Simulation summary

Ru(0001) (clean) vs. a-SiO2 (4.1 OH nm⁻²), initial uptake of (1-ethyl-1,4-cyclohexadiene)(ethylbenzene)ruthenium after the inhibitor trimethoxy(propyl)silane (100 Pa; a layer with a one-molecule gap in each cell wherever it stays), precursor partial pressure 10 Pa | transition-state theory on optB88-vdW//r²SCAN+rVV10 (no better than guessing on published processes) (remark: r2SCAN+rVV10 missed its lab check on sticking probabilities; first steps on ideal surfaces, not a film's selectivity; one patch of a glass that a learned potential made; the reference surface relaxed to a lower form; the slab has a lower form; this approach missed its lab check on selectivity; uptake on Ru(0001) may be too high; uptake on SiO2 is rough) | log10 of the Ru(0001)/SiO2 uptake rate ratio at 150 °C: 0.9